| Formula | System | Theory | Harmonic mean of the directional hole effective masses [m₀] | E_strain [meV/atom] | Average in-plane stress σ2D (+ tensile, − compressive) [N/m] |
|---|---|---|---|---|---|
| InSiTe3 | 2D sheet, strained -3% along both in-plane axes | GGA-PBEsol | 0.240 | 17.78 | -2.360 |